Computed values

cadmium pyroantimonate (Cd$_{2}$Sb$_{2}$O$_{7}$) (C2/m); PW91; electron effective mass: 0.25 m_e
Ga$_{3}$Al$_{3}$As$_{2}$Sb$_{4}$ (Cm), (100) plane strained biaxially by -2.4%; MS2; electron effective mass: 0.14 m_e
ordered WSe$_{0.25}$Te$_{1.75}$ (Pm); optB88-vdW; electron effective mass: 0.54 m_e
Sc$_{5}$In$_{2}$N$_{7}$ (C2/m); optB88-vdW; electron effective mass: 0.42 m_e
GeSi$_{2}$N$_{4}$ (P2$_{1}$/m), (001) plane strained biaxially by -3%; DFT-PBEsol; electron effective mass: 0.60 m_e
Li2NbAsO6 (R3), +1.5% uniaxial strain along [0001]; DFT-PBEsol; electron effective mass: 1.09 m_e
Li$_{5}$TaO$_{5}$ (C2/m), ε_[100] = +1.6%, uniaxial; DFT-PBEsol (remark: doubtful); electron effective mass: 0.96 m_e
GeSiO4 (I-4), +2.4% biaxial strain in the (110) plane, other dimensions held; DFT (r2SCAN); electron effective mass: 0.54 m_e
fluorite cadmium fluoride, -4.5% uniaxial deformation along [110], cell otherwise fixed; WC; electron effective mass: 0.38 m_e [observed: unstrained CdF2 (Fm-3m): electron mass 0.4 m_e]
delafossite copper aluminum oxide (R$\bar{3}$m); revPBE; electron effective mass: 0.69 m_e
Mg$_{2}$HfSiO$_{6}$ (R3); RPBE; electron effective mass: 0.58 m_e
ordered Mg$_{0.75}$Zn$_{0.25}$O (Cmmm), ε_[010] = -1.6%, uniaxial; DFT-PBE; electron effective mass: 0.30 m_e